Task: estimate the MVS result for the (100) facet of tetragonal SrTaIr intermetallic (#129) (film thickness 9.0 Å).
Answer: DOS near EF (about ±0.2 eV) 1.152 states/eV per atom

Task: estimate the r²SCAN result for trigonal nickel aluminum selenide Ni₂Al₂Se₅ (#164) (remark: not the ground state; doubtful).
Answer: DOS near EF (about ±0.2 eV) 0.384 states/eV per atom

Q: What does WC give for the (110) facet of tetragonal Rh₄PtAl₅ intermetallic (#123) (film thickness 4.2 Å)?
A: The DOS near EF (about ±0.2 eV) is 0.518 states/eV per atom.

Q: What does HSEsol give for the (100) facet of tetragonal Ti₂In₅ intermetallic (#127) (film thickness 14.9 Å)?
A: The DOS near EF (about ±0.2 eV) is 0.607 states/eV per atom.

Task: estimate the GGA-PBEsol result for trigonal barium zirconium palladium antimonide BaZrPd₂Sb₂ (#164).
Answer: DOS near EF (about ±0.2 eV) 0.510 states/eV per atom

Q: What does r²SCAN give for the (110) facet of tetragonal Y₄AgIn intermetallic (#123) (film thickness 5.0 Å)?
A: The DOS near EF (about ±0.2 eV) is 1.406 states/eV per atom.

Task: estimate the DFT-LDA result for the (110) facet of tetragonal Co₄Ga₃Al intermetallic (#123) (film thickness 6.0 Å).
Answer: DOS near EF (about ±0.2 eV) 0.948 states/eV per atom

Task: estimate the r²SCAN+SOC result for the (100) surface of BaMg2Ga6 (Immm) (4.3 Å film).
Answer: DOS near EF (about ±0.2 eV) 0.308 states/eV per atom

Task: estimate the r²SCAN result for the (101̄0) facet of trigonal La₂Pd₆Al intermetallic (#164) (film thickness 5.0 Å).
Answer: DOS near EF (about ±0.2 eV) 0.446 states/eV per atom

Task: estimate the r²SCAN result for the (001) surface of TlNiO3 (Pnma) (7.8 Å film).
Answer: DOS near EF (about ±0.2 eV) 0.141 states/eV per atom, near-EF spin polarization 81.85 % and largest atomic spin magnetic moment 1.017 μB

Q: What does HSE12s give for the (101̄0) facet of hexagonal Ti₂NiAl₃ intermetallic (#194) (film thickness 8.8 Å)?
A: The DOS near EF (about ±0.2 eV) is 0.373 states/eV per atom, the near-EF spin polarization is -26.35 % and the largest atomic spin magnetic moment is 1.188 μB.

Q: What does r²SCAN give for the (100) surface of CaPt2GaSi (P4/nmm) (8.3 Å film)?
A: The DOS near EF (about ±0.2 eV) is 0.467 states/eV per atom.

Q: What does HSE give for the (110) facet of tetragonal Ti₃Cu intermetallic (#123) (film thickness 4.0 Å)?
A: The DOS near EF (about ±0.2 eV) is 0.773 states/eV per atom.

Q: What does HSE give for the (010) facet of orthorhombic V₄Pd intermetallic (#69) (film thickness 8.5 Å)?
A: The DOS near EF (about ±0.2 eV) is 0.837 states/eV per atom.

Task: estimate the DFT-LDA result for an orthorhombic manganese boride MnB₄(010) slab (#58) (film thickness 8.0 Å).
Answer: DOS near EF (about ±0.2 eV) 0.351 states/eV per atom and largest atomic spin magnetic moment 0.000 μB

Task: estimate the r²SCAN result for tetragonal vanadium tantalum niobium carbide VTaNbC₃ (#107).
Answer: DOS near EF (about ±0.2 eV) 0.393 states/eV per atom

Q: What does v2-sregTM give for the (100) facet of tetragonal Y₂HfGa₂ intermetallic (#127) (film thickness 14.5 Å)?
A: The DOS near EF (about ±0.2 eV) is 1.099 states/eV per atom.

Q: What does GGA-PBEsol give for the (112̄0) facet of rhombohedral IrRhNi₂Al₄ intermetallic (#166) (film thickness 10.4 Å)?
A: The DOS near EF (about ±0.2 eV) is 0.425 states/eV per atom.

Task: estimate the r²SCAN result for the (001) surface of HfGe (Fm-3m) (10.7 Å film).
Answer: DOS near EF (about ±0.2 eV) 0.217 states/eV per atom

Q: What does HSE12s give for monoclinic Pt₃Cu₄ intermetallic (#12)?
A: The DOS near EF (about ±0.2 eV) is 0.317 states/eV per atom.

Q: What does GGA-PBEsol give for Ti2Rh (I4/mmm)?
A: The DOS near EF (about ±0.2 eV) is 0.480 states/eV per atom and the ⟨vF⟩ is 4.055 10⁵ m/s.

Task: estimate the DFT-LDA result for a (001) film of MnGaSn (about 12 Å thick).
Answer: DOS near EF (about ±0.2 eV) 0.903 states/eV per atom, near-EF spin polarization -9.56 % and largest atomic spin magnetic moment 2.038 μB

Task: estimate the GGA-PBEsol result for tetragonal YHfIr₂ intermetallic (#123).
Answer: DOS near EF (about ±0.2 eV) 0.625 states/eV per atom, ⟨vF⟩ 3.809 10⁵ m/s, Hill-averaged shear modulus GH 57.30 GPa, modulus of elasticity (Hill average) 154.7 GPa, elastic stiffness coefficient c11 228.9 GPa and elastic stiffness coefficient c12 130.8 GPa

Task: estimate the r²SCAN result for the (101̄0) facet of rhombohedral W₃Mo₃Al₂ intermetallic (#155) (film thickness 6.0 Å).
Answer: DOS near EF (about ±0.2 eV) 0.879 states/eV per atom

Q: What does HISS give for the (101̄1) facet of rhombohedral Au₄InGa₂ intermetallic (#166) (film thickness 10.9 Å)?
A: The DOS near EF (about ±0.2 eV) is 0.281 states/eV per atom.

Q: What does r²SCAN give for rhombohedral copper lead fluoride CuPbF₆ (#148)?
A: The DOS near EF (about ±0.2 eV) is 0.344 states/eV per atom, the near-EF spin polarization is -99.66 % and the largest atomic spin magnetic moment is 0.867 μB.

Q: What does HSE give for the (10-10) surface of HfRh3Ge2 (P63/mmc) (3.7 Å film)?
A: The DOS near EF (about ±0.2 eV) is 0.557 states/eV per atom.

Task: estimate the rev-vdW-DF2 result for a free-standing 2D crystal of orthorhombic SnSi₄C₃Ge₂ (#44) (1 monolayer).
Answer: DOS near EF (about ±0.2 eV) 0.180 states/eV per atom

Q: What does TM give for a thin (112̄0)-oriented layer of barium gold germanide BaAuGe (~9 Å thick, indexed on the ordered crystal's axes, outermost Ba replaced by Sr)?
A: The DOS near EF (about ±0.2 eV) is 0.917 states/eV per atom.

Task: estimate the HSE result for the (100) facet of orthorhombic La₃Co intermetallic (#62) (film thickness 3.5 Å).
Answer: DOS near EF (about ±0.2 eV) 1.340 states/eV per atom

Q: What does MS0 give for a thin (110)-oriented layer of CaCuBi intermetallic (~9 Å thick)?
A: The DOS near EF (about ±0.2 eV) is 0.099 states/eV per atom.

Task: estimate the HSE result for the (112̄0) facet of trigonal Pd₂AuCuSn₄ intermetallic (#164) (film thickness 10.3 Å).
Answer: DOS near EF (about ±0.2 eV) 0.394 states/eV per atom